Computed values

When PbCaSr2O in P4/mmm is calculated with LAK (remark: doubtful: the cell and its end members may not have kept one structure), the enthalpy of mixing ΔH_mix from the Pm-3m end members Sr3PbO and Ca3PbO is 20.85 meV atom⁻¹.